Calculated properties

According to r2SCAN with spin–orbit coupling, electron carriers in CsGaHP3O10 (space group C2, #5) has a Seebeck coefficient at 900 K (doping 1e+18 per cm³) of -546 μV/K, a Seebeck coefficient at 900 K (doping 1e+19 per cm³) of -349 μV/K and a Seebeck coefficient at 900 K (doping 1e+20 per cm³) of -165 μV/K.
At the r2SCAN+rVV10 and r2SCAN level, InOCl (space group Pmmn) shows an electron Frohlich coupling of 1.55, an electron polaron binding of 71 meV, an electron polaron mass of 0.46 m_e and a mean longitudinal polar phonon of 45 meV.
According to r2SCAN, ZrRu3C (space group Pm-3m, #221) has a mean phonon frequency (Zr) of 162 cm-1, a mean phonon frequency (Ru) of 182 cm-1 and a mean phonon frequency (C) of 592 cm-1.
At the r2SCAN with spin–orbit coupling level, electron carriers in Ca4PNSe (space group Cmcm, #63) shows a Seebeck coefficient at 900 K (doping 1e+18 per cm³) of -538 μV/K, a Seebeck coefficient at 900 K (doping 1e+19 per cm³) of -344 μV/K and a Seebeck coefficient at 900 K (doping 1e+20 per cm³) of -163 μV/K.
At the r2SCAN with spin–orbit coupling level, free holes in Sr3Ga3Ge2SbO14 (space group P321, #150) (remark: The holes are so heavy that they may hop rather than move in bands, which the calculation assumes) shows a Seebeck coefficient at 300 K (doping 1e+18 per cm³) of 776 μV/K, a Seebeck coefficient at 300 K (doping 1e+19 per cm³) of 578 μV/K, a Seebeck coefficient at 300 K (doping 1e+20 per cm³) of 380 μV/K and a Seebeck coefficient at 300 K (doping 1e+21 per cm³) of 182 μV/K.
At the r2SCAN level, SrSc2O4 (space group Cmcm, #63) (T = 600 K) shows a frequency below which heat is carried (50%) of 90 cm-1 and a frequency below which heat is carried (90%) of 278 cm-1.
At the r2SCAN+rVV10 level, Cs4SiTe4 (space group P-43n, #218) shows a highest phonon frequency of 351 cm-1, a mean phonon frequency of 94 cm-1, a Debye temperature of the mean phonon frequency of 180 K, a widest phonon gap of 176 cm-1, a zero point energy of 17.4 meV/atom and an isochoric specific heat at 298 K of 0.203 J/(g K).
At the r2SCAN+rVV10 level, Li2BeSiTe4 (space group I-4, #82) (T = 600 K) shows a lattice thermal conductivity within one 100 nm grain (a) of 1.7 W/(m K), a lattice thermal conductivity within one 100 nm grain (b) of 1.7 W/(m K) and a lattice thermal conductivity within one 100 nm grain (c) of 2.0 W/(m K).